1. HfC (Fm-3m), Mn on Hf's site: r2SCAN q<sub>Bader</sub>(Mn) 1.28 e, magnetic moment on the Mn atom 2.97 Bohr magnetons, relaxation volume -5.5 Å^3, nearest Mn–C separation 2.27 Å
2. α-quartz germanium oxide, O-site N neighboring O-site N (NO–NO), charge +1, spin 1/2, about C1 symmetry, nucleus: O with 2 Ge at 1.72 to 1.75 Å, 3.66 Å from the atom with the most spin: r2SCAN on HSE06 geometries (remark: in a test radical the isotropic part was over 25% off the all-electron value) ¹⁷O Fermi contact term -5.05 MHz, anisotropic ¹⁷O hyperfine coupling constant b (A∥ = a + 2b) -1.99 MHz
3. α-Al<sub>2</sub>O<sub>3</sub>(0001) slab with a fluorinated surface holding 10.2 F per nm², reaction Al* + F* + SiI4(g) → AlI* + SiFI3(g) at a top Al atom (originally bonded to 3 F and 3 O), in a rebuilt form of the surface, 1.37 nm² cell: ωB97M-V//r2SCAN+rVV10 (remark: not checked against measurements; the surface has many rebuilt forms, and lower ones may exist) reaction energy of the ligand uptake step -0.60 eV
4. amorphous In-Zn oxide (In:Zn = 5:1), O atom (neighbours In at 2.03 Å (which has 6 O), In at 2.04 Å (5 O), In at 2.10 Å (5 O)), defect-free, quenched sample 3, 1 eV broadening, energy scale calibrated to ZnO's measured peak: r2SCAN with a full core hole (remark: not checked against measurements; a learned potential made the glass) X-ray absorption cross-section σ at O K-edge peak 1 of 3 0.99 Mb, O K-edge XANES peak height (absolute cross section, 2nd of 3 peaks) 0.87 Mb, O K-edge XANES intensity at the top of peak 3 of 3 (as a cross section) 0.41 Mb